According to r²SCAN, hexagonal Si3N4 (P6_3/m) (β-Si3N4 type, pure shear stress on the (10-10) plane in the [-12-10] direction) (remark: on a k-mesh that may miss the band edges; past the peak, where the crystal may have given way) has a calculated energy gap Eg at a shearing strain of 27.1% of 3.02 eV.

According to r²SCAN, cleavage through a sheet of interstitial Li in the (111) plane of Si (Fd-3m) (1.95 Li per nm² or 1 per 4 primitive cells of the plane, neutral cell, cut between atomic planes 2.36 Å apart) (remark: on a k-mesh that may miss the band edges) has a calculated band gap at a rigid opening of 0.25 Å of 0.00 eV, a calculated band gap at a rigid opening of 0.45 Å of 0.00 eV, a calculated band gap at a rigid opening of 0.52 Å of 0.00 eV, a calculated band gap at a rigid opening of 0.65 Å of 0.00 eV, a calculated band gap at a rigid opening of 0.9 Å of 0.00 eV and a calculated band gap at a rigid opening of 1.4 Å of 0.00 eV.

According to HSE06 on r²SCAN geometries, rhombohedral LiNbO3 (R3c) (structure type LiNbO3, shear plane (0001), shear direction [1-100], other σij = 0) (remark: on a coarse k-mesh that may miss the band edges) has an energy gap Eg at the strain of maximum r2SCAN stress of 4.81 eV.

According to HSE06, the β-Ga2O3 (-311) twin boundary (remark: from thin grains and few k-points, so it can be tenths of an eV off; the two grains' band edges are offset, which narrows the gap) has a calculated energy gap of 3.74 eV, an energy of the highest occupied state relative to the bulk valence-band top of 0.29 eV and a lowest unoccupied state energy referenced to the bulk conduction-band minimum of -0.06 eV.

At the PBEsol level, the Σ5 (001) twist grain boundary in rock-salt MgO (remark: from thin grains and few k-points, so it can be tenths of an eV off) shows a calculated energy gap of 3.74 eV.

At the HSE06 on r²SCAN geometries level, cubic C (Fd-3m) (pulled along [100] under a steady isostatic pressure of 4 GPa, otherwise free to deform, stress and strain zeroed after pressurization) (remark: past the first instability in r2SCAN; on a coarse k-mesh that may miss the band edges) shows an energy gap Eg at the strain of maximum r2SCAN stress of 0.87 eV.

According to PBEsol, the (02-21) twin boundary in corundum Al2O3 (remark: from thin grains and few k-points, so it can be tenths of an eV off) has a calculated energy gap of 4.93 eV.

According to r²SCAN, GaAs (F-43m) (under a constant hydrostatic pressure of 8 GPa, in shear on (111) along [11-2], other stresses relaxed, stress and strain counted from the hydrostatic state) (remark: on a k-mesh that may miss the band edges) has a calculated energy gap Eg at a shearing strain of 17.5% of 0.00 eV, a calculated energy gap Eg at a shearing strain of 21% of 0.00 eV, a calculated energy gap Eg at a shearing strain of 24.5% of 0.00 eV, a calculated energy gap Eg at a shearing strain of 28% of 0.00 eV, a calculated energy gap Eg at a shearing strain of 31.5% of 0.00 eV and a calculated energy gap Eg at a shearing strain of 35% of 0.00 eV.

At the r²SCAN level, the (211) twin boundary in rutile TiO2 (remark: from thin grains and few k-points, so it can be tenths of an eV off; may depend on the cell's size) shows a calculated energy gap of 2.37 eV.

According to r²SCAN, an ordered alloy with Al on 1 of 2 Ga sites in GaN (P63mc) (wurtzite structure, neutral GaAlN2 cell of symmetry P3m1, Al fills whole (0001) planes, in shear on (10-10) along [-12-10], other stresses relaxed) (remark: on a k-mesh that may miss the band edges) has a calculated band gap at 17.5% shear strain (highest occupied to lowest unoccupied level, zero if the dopant adds carriers) of 2.71 eV, a calculated band gap at 21% shear strain (highest occupied to lowest unoccupied level, zero if the dopant adds carriers) of 2.62 eV, a calculated band gap at 24.5% shear strain (highest occupied to lowest unoccupied level, zero if the dopant adds carriers) of 2.54 eV, a calculated band gap at 28% shear strain (highest occupied to lowest unoccupied level, zero if the dopant adds carriers) of 2.50 eV and a calculated band gap at 31.5% shear strain (highest occupied to lowest unoccupied level, zero if the dopant adds carriers) of 2.25 eV.

At the HSE06 on r²SCAN geometries level, Ge (Fd-3m) (in tension along [111], other stresses relaxed) (remark: on a coarse k-mesh that may miss the band edges) shows an energy gap Eg at the strain of maximum r2SCAN stress of 0.00 eV.

At the r²SCAN level, a (221) twinning interface in monoclinic HfO2 (remark: from thin grains and few k-points, so it can be tenths of an eV off; the two grains' band edges are offset, which narrows the gap) shows a calculated energy gap of 4.39 eV.

According to HSE06 on r²SCAN geometries, an ordered alloy with B on 1 of 8 Al sites in AlN (P63mc) (wurtzite structure, neutral Al7BN8 cell of symmetry P3m1, in tension along [0001], other stresses relaxed) (remark: on a coarse k-mesh that may miss the band edges) has a band gap at the r2SCAN peak stress (highest occupied to lowest unoccupied level, zero if the solute adds carriers) of 4.83 eV.

According to r²SCAN, cleavage on the (111) plane of CaF2 (Fm-3m) (fluorite-type structure, cut between atomic planes 1.57 Å apart, with F outermost on both sides) (remark: on a k-mesh that may miss the band edges) has a calculated band gap at a rigid opening of 0.15 Å of 7.98 eV, a calculated band gap at a rigid opening of 0.3 Å of 7.91 eV, a calculated band gap at a rigid opening of 0.36 Å of 7.88 eV, a calculated band gap at a rigid opening of 0.45 Å of 7.83 eV, a calculated band gap at a rigid opening of 0.6 Å of 7.74 eV and a calculated band gap at a rigid opening of 0.8 Å of 7.62 eV.

According to r²SCAN, BaTiO3 (P4mm) (tetragonal perovskite structure, in tension along [001], other stresses relaxed) (remark: in r2SCAN the structure is unstable, or nearly so, even before it's strained; the structure may change to another form before the highest stress; on a k-mesh that may miss the band edges) has a calculated bandgap under a tensile strain of 27.5% of 2.28 eV, a calculated bandgap under a tensile strain of 30% of 2.26 eV, a calculated bandgap under a tensile strain of 32.5% of 2.24 eV, a calculated bandgap under a tensile strain of 35% of 2.12 eV, a calculated bandgap under a tensile strain of 37.5% of 2.00 eV and a calculated bandgap under a tensile strain of 40% of 1.88 eV.

At the HSE06 on r²SCAN geometries level, cubic CdTe (F-43m) (under uniaxial tension along [111], all other stress components relaxed) (remark: on a coarse k-mesh that may miss the band edges) shows an energy gap Eg at the strain of maximum r2SCAN stress of 0.82 eV.

According to r²SCAN, cleavage along the (110) plane of cubic ZnSe (F-43m) (zinc and selenium in the top layer of each fracture surface, split between planes spaced 2.00 Å apart) (remark: on a k-mesh that may miss the band edges) has a calculated band gap at a rigid opening of 1.4 Å of 1.51 eV, a calculated band gap at a rigid opening of 1.9 Å of 1.47 eV, a calculated band gap at a rigid opening of 2.6 Å of 1.47 eV and a calculated band gap at a rigid opening of 3.6 Å of 1.52 eV.

According to r²SCAN, cleavage along the (100) plane of cubic PbTe (Fm-3m) (lead and tellurium in the top layer of each fracture surface, split between planes spaced 3.27 Å apart) (remark: on a k-mesh that may miss the band edges) has a calculated band gap at a rigid opening of 1.4 Å of 1.19 eV, a calculated band gap at a rigid opening of 1.9 Å of 1.16 eV, a calculated band gap at a rigid opening of 2.6 Å of 1.15 eV and a calculated band gap at a rigid opening of 3.6 Å of 1.15 eV.

According to r²SCAN, cleavage along the (110) plane of cubic BN (F-43m) (boron and nitrogen in the top layer of each fracture surface, split between planes spaced 1.28 Å apart) (remark: on a k-mesh that may miss the band edges) has a calculated band gap at a rigid opening of 0.15 Å of 4.88 eV, a calculated band gap at a rigid opening of 0.3 Å of 4.72 eV, a calculated band gap at a rigid opening of 0.45 Å of 4.47 eV, a calculated band gap at a rigid opening of 0.6 Å of 4.10 eV, a calculated band gap at a rigid opening of 0.8 Å of 3.64 eV and a calculated band gap at a rigid opening of 1.05 Å of 3.34 eV.

According to HSE06 on r²SCAN geometries, hexagonal SiC (P6_3mc) (4H phase, stretched in the [10-10] direction, transverse and shear stresses relaxed) (remark: on a coarse k-mesh that may miss the band edges) has an energy gap Eg at the strain of maximum r2SCAN stress of 1.77 eV.

At the HSE06 level, free-standing monolayer 1T-HfSe2 shows a calculated band gap energy of 1.36 eV.

At the rev-vdW-DF2 level, free-standing monolayer WS2 (2H) under 4% biaxial tension shows a calculated band gap energy of 1.01 eV.

According to r²SCAN, cleavage on the (110) plane of GaP (F-43m) (cut between atomic planes 1.93 Å apart, with Ga and P outermost on both sides) (remark: on a k-mesh that may miss the band edges) has a calculated bandgap after rigid cleavage with the two halves far apart of 0.80 eV.

At the r²SCAN level, the (302)[010] symmetric tilt grain boundary in rutile SnO2 (remark: from thin grains and few k-points, so it can be tenths of an eV off; the two grains' band edges are offset, which narrows the gap; a lower structure may exist) shows a calculated energy gap of 1.63 eV.